Computed values

Ti3AlC2 (space group P63/mmc), P substituting for C, 1 in 16 by DFT-PBEsol -> electronic density of states near the Fermi level (within about 0.4 eV) 0.335 states/eV per atom
orthorhombic In₂Au₄Pd (space group Cmmm, orthorhombic), Ag incorporated on the In sublattice, site fraction 1/8 by HSE12s -> electronic density of states near the Fermi level (within about 0.4 eV) 0.295 states/eV per atom